Calculations on GdSb₂ (No. 64) with r²SCAN+rVV10 yield an energy of formation of -0.89 eV per atom.
Calculations on FeNbO₄ (No. 113) with r²SCAN+U yield a density of 5.29 g/cm³ and an energy above competing phases of 23 meV/atom.